When SnGeSi3 [Cm] is calculated with DFT (PBEsol), the calculated smallest direct gap is 0.523 eV.
When LuNbO4 [I41/amd] (on the lattice of DyNbO4) is calculated with DFT (PBEsol), the calculated smallest direct gap is 3.998 eV.